HSE06+D3(BJ) run on ordered SnTaS0.5Se3.5 (P3m1), -0.8% biaxial strain in the (0001) plane finished: theoretical E_g = 0.0 eV
GGA-PBEsol run on LaZn2SbAs (P4/nmm) finished: enthalpy of formation = -0.5 eV atom⁻¹
r²SCAN run on In5AlNAs5 (Cm) finished: length of lattice vector a = 21.29 Å, lattice parameter b = 4.144 Å, c-axis lattice parameter = 7.196 Å, crystal density = 5.498 g/cc, mean nearest-neighbour (NN) spacing = 2.410 Å, ∠(a, c) of the conventional cell = 109.7 degrees
HSE06+D3 run on C10H18 (P21/c), at 2 GPa finished: distance from H to its farthest first-shell neighbor = 1.099 Å, volume change = -12.01 %
MACE-MPA-0 (machine-learned potential) run on CdB2O4 (cadmium metaborate) (I4/m), -2.4% uniaxial strain along [001] finished: volume = 11 A^3/atom
r²SCAN run on CrRuPd6 (P4/mmm) (remark: doubtful) finished: total magnetic moment per atom = 0.9 Bohr magnetons per atom
GGA-PBEsol run on MoRu4Co3 (Cmm2), at 1.5 GPa finished: volume = 12 A^3/atom
r²SCAN run on LaZn4Ga2 (Cmmm), at 5 GPa finished: density of states N(E) averaged over approximately E_F ± 0.2 eV = 0.285 states/eV per atom, G_Hill = 50.40 GPa, Young's modulus (Voigt–Reuss–Hill average) = 130.1 GPa, ν (Hill average) = 0.291, speed of sound (longitudinal, polycrystalline) = 4.763 km s⁻¹, transverse acoustic velocity v_T in polycrystalline form = 2.588 km s⁻¹
GGA-PBEsol run on BaCa2Zn2MgCd (R3m) finished: density of states N(E) averaged over approximately E_F ± 0.2 eV = 0.872 states/eV per atom, G_Hill = 10.82 GPa, Young's modulus (Voigt–Reuss–Hill average) = 28.34 GPa, elastic constant C11 = 54.17 GPa, elastic constant C12 = 22.25 GPa, elastic constant C13 = 19.53 GPa
GGA-PBEsol run on Ru2RhNiAl4 (P4mm) finished: enthalpy of formation = -0.8 eV atom⁻¹
HSE06+D3(BJ) run on ordered GeS0.25Se1.5Te0.25 (P3m1) finished: theoretical E_g = 0.0 eV
HSEsol run on Cr3NbHf2N6 (P3m1), at 7.5 GPa finished: maximum local spin moment = 2.652 μB
HSE run on Ca4TiRuO8 (Cmmm) finished: total magnetic moment per atom = 0.1 Bohr magnetons per atom
r²SCAN run on Sc5MnPd4 (P4/mmm), spins alternating (001) planes (remark: doubtful) finished: maximum local spin moment = 3.872 μB, E − E_FM (FM-initialized reference) = -18.83 meV per Mn atom
rMS-RPBEl run on Au3Ge (Imm2) finished: volume = 18 A^3/atom
HSE03 run on GaAlBSb3 (Cm) finished: theoretical E_g = 0.5 eV